Computed values

crystal	case	theory	remark	segregation energy from a substitutional site in bulk WSi2 (negative if bound) [eV]
S substituting for Si at the (211) twin boundary in C11b WSi2	substituting on the most open Si site, one solute atom per 0.85 nm²	r²SCAN	not checked against measurements	-1.15